Calculations on diffusion of the Co vacancy along the coincidence interface of Si-terminated CoSi2(111) with Si-terminated 3C-SiC(111) (matched at 9:13 surface cells, rotated by 13.9°, SiC strained by 1.5% and 1.5%) with RPBE (remark: the same calculation in r2SCAN missed its lab check; an idealized interface) yield a [1̄01] migration barrier of 2.13 eV, a [12̄1] migration barrier of 2.13 eV, a migration barrier along the easiest direction, referenced to bulk of -0.18 eV and a migration barrier in the easiest direction minus the bulk's, plus the segregation energy of -0.96 eV. Calculations on the vapor-phase conversion of TiF₄ to Ti(CH₃CH(CH₃)O)F₃ by protonolysis with CH₃CH(CH₃)OH (byproduct HF) with CCSD(T)//ωB97X-D3(BJ) (remark: the same calculation in ωB97M-V missed its lab check on activation energies; the saddle lies below the separated products; its basis overbinds saddles with such heavy atoms, so the barrier is probably too low) yield an activation enthalpy at 298 K relative to the separated reactants on the singlet surface of 3.7 kJ/mol.